formula & space group & method & remark & formation energy referenced to the Cmmm phases of Zr$_4$CN and Ti$_4$CN [meV/atom] \\
\hline
Zr$_2$Ti$_2$CN & Cmmm, #65 & LDA & doubtful: it includes the strain energy of another functional's geometry & 3.833 \\